Within DFT (LDA), a SiO2(010) slab (Pna2_1, No. 33) (17.8 Å film) is found to have an E_vac − E_VBM of 8.41 eV. Experiment gives SiO2 (amorphous) an ionisation energy of 9.4 eV.
A 2D sheet of Sb2Te3 (R-3m, No. 166) (2 layers) was studied in hybrid DFT (HSE06), where its E_vac − E_VBM equals 4.83 eV.
an orthorhombic Cu2GeSe3(100) slab (10.1 Å film) was studied in DFT (r2SCAN), where its E_vac − E_VBM equals 5.14 eV.
The (11-20) surface of Si3Ge2Sn (P3m1) (6.0 Å film, hydrogen-capped) was studied in hybrid DFT (HSE06), where its E_vac − E_VBM equals 5.17 eV.
A 2D sheet of WSSe (R3m, No. 160) (4 layers) was studied in DFT (LDA) (remark: doubtful), where its E_vac − E_VBM equals 5.83 eV.
Within DFT (PBE), an ordered Hf0.25Zr0.25Ti0.5O2(100) slab (I-4m2, No. 119) (10.2 Å film) is found to have an E_vac − E_VBM of 7.03 eV.
Within DFT (LDA), a sheet of Hf3SeS5 (remark: doubtful) is found to have an E_vac − E_VBM of 6.93 eV.
an Y2CH2(11-20) slab (P-3m1, No. 164) (3.6 Å film) was studied in DFT (PBEsol), where its E_vac − E_VBM equals 2.63 eV.
Within HSE06@PBE, the (110) surface of pyrite-type ZnSe2 (Pa-3) (6.6 Å film) is found to have an E_vac − E_VBM of 5.57 eV.
Within RPBE, a GaBP2(11-20) slab (P3m1, No. 156) (3.5 Å film) is found to have an E_vac − E_VBM of 5.50 eV.
Within DFT (PBEsol), the (001) surface of InGaAlN3 (P21) (9.8 Å film) is found to have an E_vac − E_VBM of 6.15 eV.
Within DFT (PBEsol), a Zn2BeS2Te(010) slab (Imm2, No. 44) (3.9 Å film) is found to have an E_vac − E_VBM of 4.71 eV.
Within vdW-DF-cx, a sheet of Sb4AsTe4Br (Cm) (1 layer) (remark: doubtful) is found to have an E_vac − E_VBM of 5.27 eV.
Within DFT (LDA), a 2D sheet of PtZrS2Se2 (Pm, No. 6) (4 layers) (remark: doubtful) is found to have an E_vac − E_VBM of 5.38 eV.
Within PBE+D3(BJ), a 2D sheet of WTeS (C2/m, No. 12) (1 layer) is found to have an E_vac − E_VBM of 4.79 eV.
Within DFT (r2SCAN), a Mg3SSeTe(11-20) slab (P3m1, No. 156) (8.6 Å film) is found to have an E_vac − E_VBM of 5.99 eV.
Within DFT (LDA), a 2D sheet of MgGeSi2O6 (R3, No. 146) (2 layers) (remark: doubtful) is found to have an E_vac − E_VBM of 3.60 eV.
a trigonal Bi2Mg3(11-20) slab (9.4 Å film) was studied in SCAN, where its E_vac − E_VBM equals 4.26 eV.
The (10-10) surface of Pb3SeTe2 (P-3m1) (11.6 Å film) was studied in DFT (PBEsol), where its E_vac − E_VBM equals 4.55 eV.
Within DFT (LDA), an ordered PbZr0.5Ti0.5O3(010) slab (Amm2, No. 38) (12.0 Å film) is found to have an E_vac − E_VBM of 5.76 eV.
Within DFT (PBE), a 2D sheet of ordered WS1.5Se0.5 (Cm, No. 8) (2 layers) (remark: doubtful) is found to have an E_vac − E_VBM of 5.07 eV.
Within HSE03, an ordered PbS0.8Te0.2(11-20) slab (R-3m, No. 166) (4.3 Å film) is found to have an E_vac − E_VBM of 5.14 eV.
Within HSE06@PBE, an ordered Hf0.5Zr0.5O2(110) slab (I4_1/a, No. 88) (5.4 Å film) is found to have an E_vac − E_VBM of 6.42 eV.
A sheet of Si3H (P-3m1) (2 layers) was studied in rev-vdW-DF2, where its E_vac − E_VBM equals 4.83 eV.
Within PBE0@PBE, a NbHfNO3(100) slab (P2_1, No. 4) (5.0 Å film) is found to have an E_vac − E_VBM of 8.21 eV.
The (100) surface of KO3Cl (Pnma) (13.8 Å film) was studied in DFT (PBE), where its E_vac − E_VBM equals 6.51 eV.
an ordered Sn0.5Ge0.5Te(010) slab (Cm, No. 8) (4.3 Å film) was studied in DFT (PBEsol), where its E_vac − E_VBM equals 4.40 eV.
Within hybrid DFT (HSE06), a chalcostibite CuSbS2(010) slab (9.6 Å film) is found to have an E_vac − E_VBM of 5.73 eV. When CuSbS2 (Pnma) is measured, the ionisation energy is 4.98 eV (XPS).
The (001) surface of LuN (Fm-3m) (7.1 Å film) was studied in DFT (PBE), where its E_vac − E_VBM equals 3.26 eV.
a B1 AgCl(110) slab (3.8 Å film) was studied in r²SCAN+rVV10, where its E_vac − E_VBM equals 6.26 eV. When AgCl (Fm-3m) is measured, the ionisation energy is 6 eV (photoemission threshold).
A 2D sheet of Si4H (with Br for the outermost H) was studied in DFT (PBEsol), where its E_vac − E_VBM equals 5.03 eV.
A 2D sheet of 4H-SnS2 (2 layers) was studied in PBE+D3, where its E_vac − E_VBM equals 6.71 eV. Measurements on SnS2 (P-3m1) find an ionisation energy of 6.54 eV.